DFT results

Task: estimate the rev-vdW-DF2 result for Sc(CH$_{3}$CH(CH$_{2}$)CH$_{3}$)Cl$_{2}$* → ScCl$_{2}$* + CH$_{3}$CH(CH$_{2}$)CH$_{3}$* on the Al/Sc-terminated Al$_{3}$Sc(111) surface (remark: an earlier saddle may be higher).
Answer: r(Sc···C) of the scissile bond in the transition structure 3.00 angstrom, magnitude of the TS imaginary frequency with the slab atoms held fixed 36 1/cm, net atomic Bader charges summed over the adsorbate in the transition state -0.74 e and E$_{ZPE}$(TS) − E$_{ZPE}$(IS) -0.01 eV